## film of TmTl (111) (Pm3̄m) on Rb₂Te (111) (Fm3̄m)
r2SCAN+rVV10 with HSE06 band edges results
remark: this method failed a lab check: a barrier's change between two metals on one substrate; 4f levels left out
n-type Schottky barrier height: -0.0780 eV
p-type Schottky barrier height: 2.60 eV

## Tb/In₂AsP (110)
r2SCAN with HSE06 band edges results
remark: this method failed a lab check: a barrier's change between two contacts on one III–V crystal; this method failed a lab check: a barrier's change between two nitrides or other such compounds on Si or Ge; 4f levels left out
n-type Schottky barrier height: -0.143 eV
p-type Schottky barrier height: 0.893 eV

## film of V₃B₄ (110) (Immm) on BeTe (110) (F4̄3m)
r2SCAN+rVV10 with HSE06 band edges results
remark: this method failed a lab check: a barrier's change between two metals on one substrate
n-type Schottky barrier height: 1.41 eV
p-type Schottky barrier height: 0.976 eV

## Pm-3m PrMg(100) on P-31m CaSb2O6(10-11)
r2SCAN+rVV10 with HSE06 band edges results
remark: this method failed a lab check: a barrier's change between two metals on one substrate; 4f levels left out
n-type Schottky barrier height: 0.214 eV
p-type Schottky barrier height: 4.59 eV

## La/In₂AsP (110)
r2SCAN with HSE06 band edges results
remark: this method failed a lab check: a barrier's change between two contacts on one III–V crystal; this method failed a lab check: a barrier's change between two nitrides or other such compounds on Si or Ge
n-type Schottky barrier height: 0.0487 eV
p-type Schottky barrier height: 0.702 eV

## film of NbGa₃ (101) (I4/mmm) on CaPtO₃ (010) (Cmcm)
r2SCAN+rVV10 with HSE06 band edges results
remark: this method failed a lab check: a barrier's change between two metals on one substrate
n-type Schottky barrier height: 1.11 eV
p-type Schottky barrier height: 2.00 eV

## Ba(110) on Sr-ended SrZrO3(101) (orthorhombic perovskite structure)
r2SCAN+rVV10 with HSE06 band edges results
n-type Schottky barrier height: 0.497 eV

## film of Er (101̄0) (P6₃/mmc) on Al₅C₃N (0001) (P6₃/mmc)
r2SCAN+rVV10 with HSE06 band edges results
remark: this method failed a lab check: a barrier's change between two metals on one substrate; 4f levels left out
n-type Schottky barrier height: 0.404 eV
p-type Schottky barrier height: 1.90 eV

## Ni/BeTe (110)
r2SCAN with HSE06 band edges results
remark: this method failed a lab check: a barrier's change between two contacts on one III–V crystal; this method failed a lab check: a barrier's change between two nitrides or other such compounds on Si or Ge
n-type Schottky barrier height: 1.37 eV
p-type Schottky barrier height: 1.04 eV

## Al (100)–ML HfS₂ interface
r2SCAN+rVV10 with HSE06 band edges results
remark: this method failed a lab check: a barrier's change between two contacts, against spectra
n-type Schottky barrier height: 0.309 eV
p-type Schottky barrier height: 1.74 eV

## Ni(111) on Sc2O3(110) (bixbyite structure)
r2SCAN+rVV10 with HSE06 band edges results
n-type Schottky barrier height: 2.37 eV

## Ba on Cd2SeTe(110)
r2SCAN with HSE06 band edges results
remark: this method failed a lab check: a barrier's change between two contacts on one III–V crystal; this method failed a lab check: a barrier's change between two nitrides or other such compounds on Si or Ge
n-type Schottky barrier height: -0.169 eV
p-type Schottky barrier height: 1.27 eV

## film of LuPd (110) (Pm3̄m) on AlP (110) (F4̄3m)
r2SCAN+rVV10 with HSE06 band edges results
remark: this method failed a lab check: a barrier's change between two metals on one substrate
n-type Schottky barrier height: 0.551 eV
p-type Schottky barrier height: 1.71 eV

## film of Pt (100) (Fm3̄m) on YCuO₂ (112̄2) (P6₃/mmc)
r2SCAN+rVV10 with HSE06 band edges results
remark: this method failed a lab check: a barrier's change between two metals on one substrate
n-type Schottky barrier height: 2.88 eV
p-type Schottky barrier height: 1.05 eV

## Fm-3m Au(111) on Pca21 HfO2(100), fit 4
r2SCAN+rVV10 with HSE06 band edges results
remark: this method failed a lab check: a barrier's change between two metals on one substrate
n-type Schottky barrier height: 2.06 eV
p-type Schottky barrier height: 3.98 eV
experimental value: Au on HfO2: Schottky barrier for electrons = 3.7 eV (ALD film on (100) Si, internal photoemission)

## film of TiAl (001) (P4/mmm) on CaSe (100) (Fm3̄m)
r2SCAN+rVV10 with HSE06 band edges results
remark: this method failed a lab check: a barrier's change between two metals on one substrate
n-type Schottky barrier height: 0.214 eV
p-type Schottky barrier height: 2.63 eV

## Fm-3m TiN(100) on Pnma SrCaSi(100)
r2SCAN+rVV10 with HSE06 band edges results
remark: this method failed a lab check: a barrier's change between two metals on one substrate
n-type Schottky barrier height: 0.665 eV
p-type Schottky barrier height: 0.177 eV

## Fm-3m ScSb(100) on P4/nmm ThOSe(001), fit 2
r2SCAN+rVV10 with HSE06 band edges results
remark: this method failed a lab check: a barrier's change between two metals on one substrate
n-type Schottky barrier height: -0.0955 eV
p-type Schottky barrier height: 1.41 eV

## P63/mcm Y5Si3(0001) on P3121 AlPO4(0001)
r2SCAN+rVV10 with HSE06 band edges results
remark: this method failed a lab check: a barrier's change between two metals on one substrate
n-type Schottky barrier height: 1.76 eV
p-type Schottky barrier height: 6.08 eV

## interface between Pt (111) and BaF₂ (110) (fluorite type)
r2SCAN+rVV10 with HSE06 band edges results
n-type Schottky barrier height: 5.13 eV

## film of TiAlN₂ (110) (P4/mmm) [rock salt (100)] on CdS (110) (F4̄3m), fit 2
r2SCAN+rVV10 with HSE06 band edges results
remark: this method failed a lab check: a barrier's change between two metals on one substrate
n-type Schottky barrier height: 0.0892 eV
p-type Schottky barrier height: 2.02 eV

## film of Sc₂C (0001) (P3̄m1) on CdCN₂ (011̄2) (R3̄m)
r2SCAN+rVV10 with HSE06 band edges results
remark: this method failed a lab check: a barrier's change between two metals on one substrate
n-type Schottky barrier height: 1.72 eV
p-type Schottky barrier height: 1.88 eV

## film of Ga (111) (Cmce) on CdSe (110) (F4̄3m)
r2SCAN+rVV10 with HSE06 band edges results
remark: this method failed a lab check: a barrier's change between two metals on one substrate
n-type Schottky barrier height: 0.203 eV
p-type Schottky barrier height: 1.19 eV

## TiN (110)–ML MoSSe (S side down) interface
r2SCAN+rVV10 with HSE06 band edges results
remark: this method failed a lab check: a barrier's change between two contacts, against spectra
n-type Schottky barrier height: 0.299 eV
p-type Schottky barrier height: 1.65 eV